Computed values

formula, space group, theory, result
Dy2MgTiO6, P21/c, r2SCAN meta-GGA, formation energy from the elements -3.62 eV per atom
SrRh₂P₂, "I4/mmm, no. 139", r2SCAN meta-GGA, magnetization M 0.00 μB per atom